Formula & Space group & Case & Method & Remark & Energy of substitution [eV] \\
\hline
hexagonal Nb3CN2 & P-6m2, no. 187 & F-on-N substitution (site 2 of 3), 1/16 substitution & DFT-PBEsol & - & 0.6 \\
CaGeO3 wollastonite & P-1 & Cu substituting for Ge (site 2 of 3), 1 in 6 & DFT-PBEsol & - & 6.3 \\
MgCN2 & R-3m & As substituting for N, 1 in 32 & vdW-DF2 & doubtful: it includes the strain energy of another functional's geometry & 4.5 \\
trigonal GeSb4Te7 & - & Ni-on-Ge substitution, 1/4 substitution & DFT (LDA) & doubtful: it includes the strain energy of another functional's geometry & 1.7 \\
tetragonal Al4Zn3Ba & P4/mmm, no. 123 & Ge-on-Al substitution, 1/16 substitution & DFT (LDA) & doubtful: it includes the strain energy of another functional's geometry & 0.0 \\
monoclinic NbTe4 & C2/c, no. 15 & Ba-on-Nb substitution, 1/6 substitution & DFT-PBEsol & - & -0.2 \\
Fe2TiO5 & C2/c & V substituting for Ti, 1 in 4 & TM & doubtful: it includes the strain energy of another functional's geometry & 2.1 \\
trigonal Pb6S5Se & P-3m1, no. 164 & Te-on-S substitution (site 2 of 3), 1/15 substitution & AM05 & doubtful: it includes the strain energy of another functional's geometry & 0.6 \\
tetragonal Ca2LiNSe & P4/mmm, no. 123 & O-on-N substitution, 1/8 substitution & DFT-r2SCAN & - & -3.1 \\
In2Ge2O7 & Fd-3m & Re substituting for In, 1 in 8 & DFT-PBEsol & - & 3.2 \\
tetragonal MgCaK2As2 & P-4m2, no. 115 & Sn-on-As substitution, 1/8 substitution & r2SCAN+rVV10 & - & 2.2 \\
Ti4CoAl3 & Cm & Ir substituting for Co, 1 in 5 & BEEF-vdW & doubtful: it includes the strain energy of another functional's geometry & -1.1 \\
β-WO3 & Pbcn, no. 60 & Ru-on-W substitution, 1/8 substitution & DFT-r2SCAN & doubtful & 6.7 \\
triclinic SnHfS3Se & P-1, no. 2 & Cl-on-Se substitution, 1/4 substitution & r2SCAN+D3(BJ)-ATM & - & -0.4 \\
cubic InMnV6 & Pm-3, no. 200 & Cu-on-Mn substitution, 1/4 substitution & DFT-PBEsol & - & 0.7 \\
monoclinic Hf5C4O & C2/m, no. 12 & B-on-C substitution (site 1 of 2), 1/12 substitution & PET-OMAD-S (machine-learned potential) & - & 1.1 \\
Fe3C-type Pt3Si & - & As-on-Si substitution, 1/8 substitution & DFT-HSE06 & - & 1.9 \\
monoclinic ScSr2SbO6 & C2/m, no. 12 & Sn-on-Sb substitution, 1/4 substitution & DFT-r2SCAN & doubtful & 2.0 \\
orthorhombic TiHf2GeO8 & Cmmm, no. 65 & In-on-Ge substitution, 1/4 substitution & optPBE-vdW & doubtful: it includes the strain energy of another functional's geometry & 1.3 \\
monoclinic InPt4 & C2/c, no. 15 & Cd-on-In substitution, 1/6 substitution & BEEF-vdW & - & 0.6 \\
tetragonal Ga3In4Sb7 & I-4m2, no. 119 & Ge-on-Ga substitution (site 2 of 2), 1/6 substitution & DFT (LDA) & doubtful: it includes the strain energy of another functional's geometry & 1.0 \\
cubic Al4TiHf & F-43m, no. 216 & Pb-on-Al substitution, 1/32 substitution & PET-OMAD-S (machine-learned potential) & - & 2.4 \\
orthorhombic Si4GeSn3 & Pmm2, no. 25 & Co-on-Si substitution (site 3 of 3), 1/16 substitution & DFT-r2SCAN & - & 1.0 \\
tetragonal ZnCu2GeTe4 & I-4, no. 82 & Cd-on-Zn substitution, 1/4 substitution & DFT-HSE06 & - & 0.2 \\
monoclinic CsCOF3 & P21/c, no. 14 & N-on-O substitution, 1/4 substitution & DFT (LDA) & doubtful: it includes the strain energy of another functional's geometry & 5.6 \\
monoclinic SiSe2 & P21/c, no. 14 & Bi-on-Si substitution (site 1 of 2), 1/8 substitution & rev-vdW-DF2 & - & 1.3 \\
cubic Al12Mo & Im-3, no. 204 & Nb-on-Mo substitution, 1/4 substitution & DFT-r2SCAN & doubtful & 0.5 \\
LiBa2RuO6 & Fm-3m & Sr substituting for Ba, 1 in 8 & DFT-r2SCAN & - & 0.2 \\
AuAgIn & P3m1 & Pb substituting for In (site 4 of 4), 1 in 16 & TM & doubtful: it includes the strain energy of another functional's geometry & 0.8 \\
CaSi2 & I41/amd & Sr substituting for Ca, 1 in 18 & r2SCAN+D3(BJ)-ATM & - & 0.1 \\
tetragonal ZnAg3La4 & P4/mmm, no. 123 & In-on-Zn substitution, 1/4 substitution & mBEEF & doubtful: it includes the strain energy of another functional's geometry & -0.5 \\
tetragonal Al2NP & P-4m2, no. 115 & Ge-on-N substitution, 1/8 substitution & DFT-PBEsol & - & 2.6 \\